4H-SiC, B_C-P_Si, 4H polytype, 0 charge state, at the C site with 4 Si neighbors at 1.89 Å and the Si site with 4 C neighbors at 1.88–1.89 Å by r²SCAN → average partial charge from Bader analysis of 3 carbon atoms 2.3 Å away from the defect center -2.48 e, average partial charge from Bader analysis of 3 silicon atoms 2.4 Å away from the defect center 2.56 e, average partial charge from Bader analysis of 6 silicon atoms 3.2 Å away from the defect center 2.73 e, average partial charge from Bader analysis of 2 silicon atoms 3.9 Å away from the defect center 2.73 e
clean (111) facet of Cu, methoxo(methyl)bis(methylcyclopentadienyl)hafnium adsorbed on a full inhibitor layer of butanethiol (bound by BuSH → C4H9S* + ½ H2; 6.1 per nm²), less one molecule per cell,, surface cell area 1.48 nm² by transition-state theory on optB88-vdW//r²SCAN+rVV10 (remark: not checked against measurements; with estimated vibrations) → log10(k_des/s⁻¹) for molecular desorption at 150 °C 8.8, log10(k_des/s⁻¹) for molecular desorption at 250 °C 10.7, log10(k_des/s⁻¹) for molecular desorption at 350 °C 12.0
amorphous SiO2 with 4.1 OH per nm², etch step (*O)3SiF + CF4(g) → (*O)2SiF2 + *OCF3 (CF4 breaking the Si-O back bond), at the Si that starts bonded to F at 1.56, O at 1.61, O at 1.62 and O at 1.63 Å, whose 1.63 Å bond breaks, 1.45 nm² cell by transition-state theory on rev-vdW-DF2//r²SCAN+rVV10 (remark: r2SCAN+rVV10 missed its lab check on barriers; one patch of a glass that a learned potential made; one site of one small amorphous model; the surface is metastable, as it has a lower form) → log10 of the elementary-step rate per free surface site in s⁻¹ from the gas at p = 1 Torr and T = 25 °C -38.6, log10 of the elementary-step rate per free surface site in s⁻¹ from the gas at p = 1 Torr and T = 250 °C -21.1, log10 of the elementary-step rate per free surface site in s⁻¹ from the gas at p = 1 Torr and T = 600 °C -11.5, log₁₀[k(25 °C)/s⁻¹] for reaction from the adsorbed complex -36.7, log₁₀[k(250 °C)/s⁻¹] for reaction from the adsorbed complex -15.9, log₁₀[k(600 °C)/s⁻¹] for reaction from the adsorbed complex -4.7
polar o-HfO2 co-doped on the cation sublattice with In (6.25%) and Nb (6.25%), zero stress, one Hf28In2Nb2O64 SQS supercell, coherent switching path through the t-phase by LDA (remark: not checked against measurements; the tetragonal structure is distorted) → polarization switching barrier 74.7 meV per formula unit, E_reversed − E_initial (dopants fixed in place) -1.2 meV per formula unit, spontaneous polarization P_s (half the switched charge along c) 57.0 μC cm⁻²
slab model of the orthorhombic Pca21 HfO2 (111) surface (free-standing, 8 cation layers), bulk P along [001], 4 surface oxygen per face per 45 Å² cell replaced, each by 2 fluorine atoms by r²SCAN+rVV10 (remark: not checked against measurements) → average Bader charge on the cations of cation plane 7, counting from the surface with positive polarization charge 2.68 e, average Bader charge on the cations of cation plane 8, counting from the surface with positive polarization charge 2.74 e
a-Si3N4 surface bearing 4.3 NH2 groups and 4.3 NH groups per nm², reaction N-H* + ZrCl4 → N-ZrCl3* + HCl, 1.16 nm² slab cell, gas phase at 10 Pa by transition-state theory on r²SCAN+rVV10 (remark: not checked against measurements; its edge-sharing tetrahedra may be unusually reactive; one patch of a glass that a learned potential made; the slab has a lower form; with estimated vibrations) → −k_B d ln k_des/d(1/T) of the gaseous product at 250 °C 0.38 eV, log₁₀ of the Arrhenius prefactor for desorption of the gaseous reaction product, in s⁻¹, at 250 °C 15.3, log10 of the first-order rate constant for desorption of the gaseous product in s⁻¹ at 250 °C 11.6
missing W atom next to an adsorbed H atom in unsupported monolayer 2H-WSe2 by HSE06 (remark: the spin is unsure; such sites, shapes and spins missed their lab check) → spin magnetic moment per supercell, charge state -2 1 μ_B
Al(CH3)2Cl2* on Al/Sc-terminated Al3Sc(111) by rev-vdW-DF2 (remark: some starts fell apart, so it may be short-lived) → net charge of the adsorbed species by Bader analysis -0.82 e, ΔΦ_ads at an area of 1.16 nm² per adsorbate 0.13 eV, largest harmonic frequency of the adsorbed species 3010 cm^-1
O_i in a-In-Ga-Zn-O (In:Ga:Zn = 1:4:1), average over sites by r²SCAN (remark: a learned potential made the glass; not checked against measurements, and a related check on crystals missed; the RPA puts such levels lower in energy) → transition level (2−/0) below E_c 1.08 eV
wurtzite AlN with La on 16.7% of the cation sites, with the dopants confined to every second basal plane, stress-free, Al40La8N48 cell, single domain by r²SCAN+rVV10 → frozen-ion piezoelectric constant e33 -0.62 C/m², ion-relaxation contribution to e33 1.73 C/m², clamped-ion elastic stiffness C33 409 GPa
NH2CH2CH2N adsorbed on Al/Ni-terminated NiAl(110) by r²SCAN+rVV10//rev-vdW-DF2 (remark: the same calculation in rev-vdW-DF2 missed its lab check) → formation energy w.r.t. NH3(g) + CH4(g) + H2(g) 1.35 eV
AlB2-type CaGa2, r2SCAN-relaxed structure by PBEsol + Boltzmann transport with a constant mean free path (remark: the same calculation in r2SCAN missed its lab check; the lattice has imaginary phonons at 295 K in one or more functionals) → apparent carrier density 1/(e·abs(⟨R_H⟩)) at 295 K 2.25 ×10²² cm⁻³, Hall-effect mobility at 295 K per nm of carrier mean free path 1.77 cm²/Vs